AsEt3 adsorbed on α-cristobalite SiO2(101) with 4.9 single silanols per nm², coverage 0.61 per nm², intact
functional: r²SCAN+rVV10
remark: this method missed its lab check
adsorption energy, defined as E(adsorbate/surface) − E(surface) − E(free adsorbate): -0.71 eV